Hg<sub>3</sub>SSeBr<sub>2</sub> in C2, #5, Al atom occupying a Hg lattice site (Al<sub>Hg</sub>) (site 4 of 4), 8.33% Al / PBE / calculated largest energy gap near the Fermi level: 1.417 eV / calculated HOMO-LUMO gap: 0.000 eV
6H-zinc sulfide in P6<sub>3</sub>mc, #186, neutral S vacancy (V<sub>S</sub>) (site 1 of 3), 36-atom cell, Zn-rich / SevenNet-l3i5 (machine-learned potential) / defect formation enthalpy ΔH<sub>f</sub>: 2.29 eV